Computed values

With r2SCAN+rVV10, we obtain for BaPd₂Sb₂ in P2₁/m a resistivity times mean free path along worst axis of 64.8 ×10⁻¹⁶ Ω m².
Calculations on La₅Pt₂Sb in I4/mcm with DFT-r2SCAN yield a resistivity times mean free path along worst axis of 44.6 ×10⁻¹⁶ Ω m² and a spin polarisation of current of 9 %.
Calculations on NbPd4Cu in C2/m with DFT-r2SCAN yield a resistivity times mean free path along worst axis of 18.6 ×10⁻¹⁶ Ω m².
Calculations on LaAuBi in C2/m with r2SCAN+rVV10 yield a resistivity times mean free path along worst axis of 67.9 ×10⁻¹⁶ Ω m².
Calculations on Y₄Ni₃Al in Pmm2 with DFT-r2SCAN yield a resistivity times mean free path along worst axis of 67.1 ×10⁻¹⁶ Ω m².
Calculations on Y4Rh2Ag in R-3m with DFT-r2SCAN yield a resistivity times mean free path along worst axis of 15.5 ×10⁻¹⁶ Ω m².
With DFT-r2SCAN, we obtain for ScMgRh₄Ga₂ in P4/mmm a resistivity times mean free path along worst axis of 20.9 ×10⁻¹⁶ Ω m².
With DFT-r2SCAN, we obtain for Sr₂MnPt₃Sn₄ in P-4m2 a resistivity times mean free path along worst axis of 48.7 ×10⁻¹⁶ Ω m² and a spin polarisation of current of 16 %.